| compound | symmetry | system | functional | remark | triple acceptor level (−2/−3) above Ev [eV] | triple acceptor level (−2/−3) below Ec [eV] |
|---|---|---|---|---|---|---|
| 2H-WS2 | P63/mmc | vacancy of S next to a vacancy of W | HSE06 | v_S–v_W(-3) may not be converged; at or just beyond a band edge in HSE06 | 1.51 | 0.00 |